Calculated properties

Calculations on LaPtP (P63/mmc) with the RPA on a second structure type (on r2SCAN's orbitals) yield a ΔE<sub>RPA</sub> (half-Heusler) of 470 meV atom⁻¹ and an unsigned energy difference vs. the MgAgAs-type half-Heusler structure (RPA) of 470 meV atom⁻¹.